Simulation summary

Calculations on a surface W atom (bonded to 10 W, and to O of the adsorbate; level with the adsorbate-free surface's top heavy atom; one of 4 alike) beside reacted H2O2 (split into 2 × OH (on W)) on bare W(110) (coverage 0.88 per nm²) with r2SCAN+rVV10 (remark: other products may be lower) yield a minimum W–W bond length of 2.64 Å, a d_max(W–W) of 3.17 Å and a W–O bond length to the adsorbate of 2.12 Å.